Computed values

Calculations on Co2Ge [Pnma] (-1.6% axial strain in the [010] direction) with PBEsol yield a volume of 11.0 Å³ per atom.